The F_O–Lu_Hf complex in monoclinic hafnium oxide (most stable configuration of each charge state) was studied in DFT-r2SCAN (remark: not checked against measurements), where its relaxation volume ΔV_rel of the 0 charge state equals 4.7 Å³, its slope of the defect formation energy versus biaxial strain in the (001) plane (tensile positive) for charge state 0 equals -75 meV/% and its slope of defect formation energy vs. axial tensile strain, uniaxial stress in the [100] direction, q = 0 equals -34 meV/%.